| Formula | Symmetry | Case | Theory | Lattice thermal conductivity κ_L [W/m·K] | Lattice contribution to thermal conductivity in the isotopically pure limit [W/m·K] | Lattice thermal conductivity at a grain size of 100 nm [W/m·K] | Lattice thermal diffusivity α_L [mm²/s] | C_V/V [MJ/(m³ K)] | Anharmonic phonon linewidth as a percentage of phonon frequency (weighted by heat capacity) |
|---|---|---|---|---|---|---|---|---|---|
| Ba3SrSn2 | Ibam | at 300 kelvin | r2SCAN meta-GGA | 0.70 | 0.70 | 0.57 | 0.76 | 0.92 | 3.9 |
| PdNb2O6 | C2/c | at 600 kelvin | r2SCAN meta-GGA | 3.2 | 3.2 | 2.7 | 1.1 | 2.93 | 4.4 |
| TlBiPo2 | R-3m | at 300 kelvin | r2SCAN+rVV10 | 1.2 | 1.2 | 1.1 | 1.1 | 1.12 | 4.8 |
| Sc6MoO12 | R-3 | at 600 kelvin | r2SCAN meta-GGA | 3.0 | 3.0 | 2.7 | 0.88 | 3.39 | 7.6 |